First-principles data

## wurtzite aluminum nitride, Y_Al–Si_Al, charge 0, spin 1/2, about C1 symmetry, nucleus: Al with 4 N at 1.86 to 1.96 Å, 2.97 Å from the atom with the most spin
HSE06 hybrid DFT results
quadrupole coupling constant CQ(²⁷Al): 3.86 MHz
quadrupole asymmetry parameter: 0.82
integrated spin magnetization in the atom's Voronoi volume: 0.111 electrons
Ns↑ − Ns↓ in the atom's PAW sphere: 0.001 electrons
atomic p spin population ρp (PAW sphere): 0.012 electrons
atomic d spin population ρd (PAW sphere): 0.012 electrons

## tetragonal germanium dioxide, As_Ge, charge 0, spin 1/2, about D2h symmetry, nucleus: O with 2 Ge at 1.87 Å and 1 As at 1.95 Å, 1.95 Å from the atom with the most spin, mean of 2 alike
HSE06 hybrid DFT results
remark: this charge is never the stable one
¹⁷O HFC principal value Aii (lowest in magnitude): -104 MHz
intermediate-magnitude principal value of the ¹⁷O hyperfine tensor: -105 MHz
¹⁷O A-tensor eigenvalue of largest magnitude: -138 MHz
core-polarization contribution to the ¹⁷O isotropic hyperfine coupling constant: 7.02 MHz

## α-alumina, V_O–F_O, N↑ − N↓ equivalent to 1 μB at q = 0 and 0 μB at q = -1
DD-r2SCAN results
remark: such values missed their lab check
vertical emission energy for radiative capture of an electron by the defect in charge state 0: 0.41 eV
E_abs for electron photoemission to the conduction band from q = -1 (vertical): 3.22 eV
vertical optical emission energy, defect to valence band, charge -1 before capture: 6.93 eV
vertical hole photoionization energy of the defect in charge state 0: 9.74 eV

## cubic PtAl2 (platinum dialuminide) (Fm-3m, cubic), fluorite structure, under hydrostatic tensile loading
r2SCAN meta-GGA results
remark: past the first instability in r2SCAN
length of the most stretched Pt–Al bond at 12% mean linear strain: 2.861 Å
length of the most stretched Pt–Al bond at 14% mean linear strain: 2.912 Å
length of the most stretched Pt–Al bond at 16% mean linear strain: 2.963 Å
length of the most stretched Pt–Al bond at 18% mean linear strain: 3.014 Å